DFT results

DFT (r2SCAN) predicts that CuAgYLa(110) surface (F-43m) (12.7 Å thick film) has a surface energy of 0.9 J/m2.
PET-OMat-S (machine-learned potential) gives Ni2NdGe2(100) surface (I4/mmm) (4.1 Å thick film) a surface energy of 1.2 J/m2.
DFT (PBEsol) predicts that PtRhGe2(010) surface (Pmn21) (16.6 Å thick film) has a surface energy of 2.1 J/m2.
hybrid DFT (HSE06) gives silver aluminum diselenide(101) surface (P42/m) (17.2 Å thick film) a surface energy of 0.3 J/m2.
r2SCAN+rVV10 gives the (0001) surface of Sr3CoC3N3 (P63/m) (8.0 Å film) a surface energy of 0.8 J/m2.
DFT (PBEsol) gives the (100) surface of ErPdAsP (P4/nmm) (5.8 Å film) a surface energy of 1.2 J/m2.
WC gives InZnNiTi(110) surface (F-43m) (6.6 Å thick film) a surface energy of 1.5 J/m2.
MACE-MPA-0+D3(BJ) (machine-learned potential) predicts that Cd3Mg2S2Se3(010) surface (Cm) (4.2 Å thick film) has a surface energy of 0.5 J/m2.
rev-vdW-DF2 gives the (010) surface of Ca2PtAu (Amm2) (3.9 Å film) (remark: doubtful: it includes the strain energy of another functional's geometry) a surface energy of 1.0 J/m2.
hybrid DFT (HSE06) gives the (110) surface of TaMo10 (C2/m) (8.3 Å film) (remark: doubtful: it includes the strain energy of another functional's geometry) a surface energy of 3.5 J/m2.
hybrid DFT (HSE06) predicts that HgBaKSb(110) surface (F-43m) (14.4 Å thick film) has a surface energy of 0.3 J/m2.
r2SCAN+rVV10 gives the (010) surface of CoNi (Pnma) (7.9 Å film) (remark: doubtful: it includes the strain energy of another functional's geometry) a surface energy of 2.6 J/m2.